| formula | symmetry | theory | result |
|---|---|---|---|
| YIrAl₄ | Cmcm, orthorhombic | DFT (r2SCAN) | volume 18.2 A^3/atom |
| NiNp₃O₁₀ | P-1, triclinic | hybrid DFT (HSE06) | calculated minimum vertical gap between the valence and conduction bands 2.93 eV |
| Ti6AlC4 | Cmcm | DFT (r2SCAN) | imaginary part of the interband dielectric function at 0.5 eV 28; imaginary part of the interband dielectric function at 0.75 eV 30; imaginary part of the interband dielectric function at 1 eV 26; imaginary part of the interband dielectric function at 1.25 eV 23; imaginary part of the interband dielectric function at 1.5 eV 19; imaginary part of the interband dielectric function at 2 eV 18 |
| Ni7Ge3 | C2/m | DFT (r2SCAN) | C44 90.3 GPa; C55 38.6 GPa; C66 91.6 GPa; C15 6.6 GPa; C25 27.7 GPa; C35 -13.4 GPa |
| Na2LiCrBr6 | R3 | r2SCAN+U+rVV10 | volume 27.0 A^3/atom |
| Ca2SnBi2 | P63/mmc | r2SCAN+rVV10 | electric field gradient (EFG) Vzz at calcium nuclei 0.69 ×10²¹ V/m²; EFG asymmetry (Ca) 0.00; modulus of the calcium nuclear quadrupole coupling e²Qq/h 0.677 MHz; highest NQR transition frequency for Ca 0.145 MHz; electric field gradient (EFG) Vzz at tin nuclei 4.64 ×10²¹ V/m²; EFG asymmetry (Sn) 0.00 |
| Cd₂PtO₄ | Pbam, orthorhombic | DFT (r2SCAN) | hole effective mass along the a axis 1.1 m_0; hole mass along the b-axis 1.2 m_0; mh* along c 1.6 m_0 |
| CaMnSe₂ | R-3m, rhombohedral | DFT (r2SCAN) | rate of change of the band gap with pressure -56.2 meV/GPa; calculated band-gap deformation potential dE_g/d ln V 3.41 eV; calculated volume deformation potential of the minimum direct band gap 3.23 eV; d ln μ/d ln V of the magnetic moment μ 0.12; bulk modulus B 60.6 GPa |
| Sc₄MgIr₂ | R-3m, rhombohedral | DFT (r2SCAN) | C11 127 GPa; C12 90.6 GPa; C13 98.7 GPa; C33 137 GPa; C44 34.4 GPa; C14 11.3 GPa |
| CaSc₃Ga₄ | P4/mmm, tetragonal | DFT (r2SCAN) | unscreened plasma frequency 4.06 eV; rms electron group velocity at EF 5.41 ×10⁵ m/s; interconnect figure of merit ρλ 17.8 ×10⁻¹⁶ Ω m²; minimum plasma frequency 4.03 eV; Drude plasma energy (maximum over directions) 4.11 eV; ρ0λ along the best axis 17.6 ×10⁻¹⁶ Ω m² |
| Ca4Au | Pm-3m | DFT (r2SCAN) | wavelength at the reflectance minimum 430 nm; dip reflectivity R_dip 46 % |
| Co₂MnNb₄Se₁₂ | C2/m, monoclinic | r2SCAN+rVV10 | magnetisation μ0M 0.006 T; spin polarization ratio at the Fermi level -50 % |
| CsRb₃K₄Br₈ | R-3m, rhombohedral | r2SCAN+rVV10 | minimum potassium–bromine bond distance d_min 3.24 angstrom; minimum rubidium–bromine bond distance d_min 3.43 angstrom; minimum cesium–bromine bond distance d_min 3.50 angstrom |
| Y₃Fe₄B₄C₃ | I4/mmm, tetragonal | DFT (r2SCAN) | shear modulus of elasticity 88.5 GPa; Young's modulus E 214 GPa; Poisson ratio 0.21; density 5.62 g/cc; bulk modulus B 123 GPa; A^U 0.84 |
| TaPtGa | P6₃/mmc, hexagonal | DFT (r2SCAN) | 5d orbital population per Ta atom (occupied states) 3.9; DOS-weighted average of E − EF over occupied Ta 5d states -2.97 eV; 5d orbital population per Pt atom (occupied states) 8.8; DOS-weighted average of E − EF over occupied Pt 5d states -4.43 eV; 4s orbital population per Ga atom (occupied states) 1.1; DOS-weighted average of E − EF over occupied Ga 4s states -7.93 eV |
| Hf₄GaAsN₂ | P-6m2, hexagonal | DFT (r2SCAN) | reflectance (λ = 450 nm) 57 %; reflectance (λ = 550 nm) 51 %; reflectance (λ = 633 nm) 52 %; reflectance (λ = 650 nm) 52 % |
| YIrAsO | P4/nmm, tetragonal | DFT (r2SCAN) | electric field gradient (EFG) Vzz at yttrium nuclei 7.07 ×10²¹ V/m²; EFG asymmetry (Y) 0.00; electric field gradient (EFG) Vzz at arsenic nuclei -8.04 ×10²¹ V/m²; EFG asymmetry (As) 0.00; modulus of the arsenic nuclear quadrupole coupling e²Qq/h 60.5 MHz; highest NQR transition frequency for As 30.2 MHz |
| Na₆Mn₃Br₁₄ | P3, trigonal | r2SCAN+U+rVV10 | mean atoms-in-molecules (AIM) basin volume for Na 9.6 Å^3; mean atoms-in-molecules (AIM) basin volume for Mn 13.3 Å^3; mean atoms-in-molecules (AIM) basin volume for Br 41.0 Å^3 |
| Ca3Pa2PuP6 | C2/m | DFT (r2SCAN) | bandgap calculated with spin–orbit coupling (SOC) 0.00 eV |
| BiSc₂TaO₈ | Cmmm, orthorhombic | DFT (r2SCAN) | bulk modulus K 186 GPa |
| PbMn(SeO4)2 | R32 | r2SCAN+U | magnetisation μ0M 0.36 T |
| CaNi₃P₂ | C2/m, monoclinic | DFT (r2SCAN) | 3d orbital population per Ni atom (occupied states) 8.9; DOS-weighted average of E − EF over occupied Ni 3d states -2.34 eV; 3p orbital population per P atom (occupied states) 4.0; DOS-weighted average of E − EF over occupied P 3p states -4.88 eV |
| C₁₃H₂₃N₃O₃ | P1, triclinic | r2SCAN+rVV10 | electron effective mass 7.80 m_0 |
| Y5Ga2As | I4/mcm | DFT (r2SCAN) | DOS(EF) 0.65 per eV per atom |